When TiNiAl6 (C2/m) is calculated with PBEsol, the formation enthalpy is -0.27 eV per atom.

We ran r2SCAN on Cu3Al (P3m1) and found that its formation enthalpy is -0.05 eV per atom. As measured, Cu3Al (phase not stated) has a formation enthalpy of -16.8 kcal/mol (298 K).